Calculated properties

When LaPdPt3Al3 in P2/m is calculated with WC (remark: doubtful: it includes the strain energy of another functional's geometry), the ΔE_mix vs. R-3m LaPt4Al3 and R-3m LaPd4Al3 is 22.57 meV/atom.